Calculated properties

Ag7Rh [Fm-3m, cubic], zinc-on-silver substitution (next to 12 Ag), with 14.3% zinc by HISS → density of states N(E) averaged over approximately EF ± 0.4 eV 0.274 states/eV per atom
VWO4 [I41md] by DFT (PBEsol) → density of states N(E) averaged over approximately EF ± 0.4 eV 0.404 states/eV per atom, VO2–WO2 mixing energy (P42/mnm endmembers as reference) -47.23 meV atom⁻¹
MnPdP [P4/nmm], neutral Pd vacancy, 24-atom cell by DFT-LDA → density of states N(E) averaged over approximately EF ± 0.4 eV 0.576 states/eV per atom, spin polarization ratio near the Fermi energy -29.19 %, total magnetic moment per cell 14.77 μ_B, largest atomic spin magnetic moment 1.939 μ_B
ZrTaCo4 [F-43m] by DFT (PBEsol) → density of states N(E) averaged over approximately EF ± 0.4 eV 1.327 states/eV per atom, spin polarization ratio near the Fermi energy -14.73 %, largest atomic spin magnetic moment 0.414 μ_B
AsGa4N3 [Cm, monoclinic] by HISS → density of states N(E) averaged over approximately EF ± 0.4 eV 0.028 states/eV per atom
Zr8CO3 [C2/m] by DFT-LDA → density of states N(E) averaged over approximately EF ± 0.4 eV 0.701 states/eV per atom
Fe6MnNi4Pt3 [P4mm, tetragonal], cobalt-on-iron substitution (site 4 of 6), with 16.7% cobalt by r2SCAN meta-GGA → density of states N(E) averaged over approximately EF ± 0.4 eV 0.702 states/eV per atom, spin polarization ratio near the Fermi energy -57.41 %, total magnetic moment per cell 25.11 μ_B, largest atomic spin magnetic moment 3.704 μ_B
CCoMgNi2 [P4/mmm, tetragonal], neutral cobalt on the magnesium site, supercell size: 30 atoms by HSE06 hybrid DFT → density of states N(E) averaged over approximately EF ± 0.4 eV 0.143 states/eV per atom, spin polarization ratio near the Fermi energy 3.74 %, total magnetic moment per cell 8.89 μ_B, largest atomic spin magnetic moment 2.395 μ_B
PdTi2Zn [F-43m, cubic], manganese-on-titanium substitution (next to 4 Pd and 4 Ti), 1 in every 16 substituted by SOGGA → density of states N(E) averaged over approximately EF ± 0.4 eV 0.884 states/eV per atom, spin polarization ratio near the Fermi energy 58.76 %, total magnetic moment per cell 19.08 μ_B, largest atomic spin magnetic moment 3.472 μ_B
CoTa2 [I4/mcm, tetragonal], sodium-on-tantalum substitution, 1 in every 16 substituted by r2SCAN+SOC → density of states N(E) averaged over approximately EF ± 0.4 eV 0.898 states/eV per atom
BaYCu2Ge2 [P-3m1], Rb substituting for Ba, 1 in 4 by DFT (PBEsol) → density of states N(E) averaged over approximately EF ± 0.4 eV 0.406 states/eV per atom
NWZr [P4/nmm, tetragonal], fluorine-on-nitrogen substitution, 1 in every 8 substituted by DFT (PBEsol) → density of states N(E) averaged over approximately EF ± 0.4 eV 0.853 states/eV per atom
BiGaGe3Te6 [Cm, monoclinic] by DFT-LDA → density of states N(E) averaged over approximately EF ± 0.4 eV 0.353 states/eV per atom
AgAu3La2Sn4 [P-4m2, tetragonal] by r2SCAN meta-GGA → density of states N(E) averaged over approximately EF ± 0.4 eV 0.364 states/eV per atom
Bi2CaP2Pt7 [I4/mmm, tetragonal], neutral phosphorus monovacancy, supercell size: 24 atoms by HSEsol → density of states N(E) averaged over approximately EF ± 0.4 eV 0.327 states/eV per atom
As2AuLaZn [P3m1, trigonal], neutral zinc monovacancy, supercell size: 45 atoms by r2SCAN+SOC → density of states N(E) averaged over approximately EF ± 0.4 eV 0.173 states/eV per atom
Al8C3N4 [R-3m], Si substituting for Al (next to 3 C), 3.12% Si by DFT (PBEsol) → density of states N(E) averaged over approximately EF ± 0.4 eV 0.058 states/eV per atom
AgGa2In [P4/mmm, tetragonal], neutral silver on the indium site, supercell size: 32 atoms by HSE06 hybrid DFT → density of states N(E) averaged over approximately EF ± 0.4 eV 0.339 states/eV per atom
CuPt6Sb [P4/mmm, tetragonal], rhodium-on-platinum substitution (next to 4 Cu and 8 Pt), 1 in every 24 substituted by HISS → density of states N(E) averaged over approximately EF ± 0.4 eV 0.417 states/eV per atom
RhCuAl2 [Fm-3m], neutral Rh vacancy, 32-atom cell by TM → density of states N(E) averaged over approximately EF ± 0.4 eV 0.381 states/eV per atom
Ca2GaPt2 [P-1, triclinic], lithium-on-gallium substitution, 1 in every 6 substituted by DFT (PBEsol) → density of states N(E) averaged over approximately EF ± 0.4 eV 0.378 states/eV per atom
Ba2Mg3Si4 [C2/m, monoclinic], aluminum-on-magnesium substitution (site 2 of 3), with 8.33% aluminum by r2SCAN+rVV10 → density of states N(E) averaged over approximately EF ± 0.4 eV 0.277 states/eV per atom
La2BiO2 [I4/mmm] by r2SCAN meta-GGA → density of states N(E) averaged over approximately EF ± 0.4 eV 0.158 states/eV per atom
P2Si2TaV [P4mm, tetragonal] by r2SCAN meta-GGA → density of states N(E) averaged over approximately EF ± 0.4 eV 0.223 states/eV per atom
AlMoN2Ta2 [P4/nmm, tetragonal], neutral aluminum monovacancy, supercell size: 48 atoms by HSE06 hybrid DFT → density of states N(E) averaged over approximately EF ± 0.4 eV 0.207 states/eV per atom
ScPt2Zn [I4/mmm], neutral Pt-on-Zn antisite, 32-atom cell by DFT (PBEsol) → density of states N(E) averaged over approximately EF ± 0.4 eV 0.297 states/eV per atom
GaIn5Y6 [C2/m, monoclinic], neutral yttrium monovacancy (next to 2 Ga, 6 In and 6 Y), supercell size: 36 atoms by DFT (PBEsol) → density of states N(E) averaged over approximately EF ± 0.4 eV 0.588 states/eV per atom
Cd7NaO8 [Fmmm, orthorhombic], two dopants in close proximity by DFT (PBEsol) → density of states N(E) averaged over approximately EF ± 0.4 eV 0.532 states/eV per atom, binding energy Eb of the defect pair (negative for attraction) 0.096 eV
corundum-type dititanium trioxide [R-3c, rhombohedral], hydrogen-on-oxygen substitution, with 4.17% hydrogen by MS0 (remark: doubtful: the average over energy may be far from the value at the Fermi level itself, and can even change the other way) → density of states N(E) averaged over approximately EF ± 0.4 eV 0.361 states/eV per atom
AgPt3Sn4Sr2 [P-4m2, tetragonal], neutral silver on the platinum site (4-fold site), supercell size: 30 atoms by HSE06 hybrid DFT → density of states N(E) averaged over approximately EF ± 0.4 eV 0.357 states/eV per atom
rock-salt indium monophosphide by rSCAN → density of states N(E) averaged over approximately EF ± 0.4 eV 0.454 states/eV per atom
AgAuPtZn [P4mm, tetragonal], nickel-on-platinum substitution, 1 in every 8 substituted by v2-sregTM → density of states N(E) averaged over approximately EF ± 0.4 eV 0.301 states/eV per atom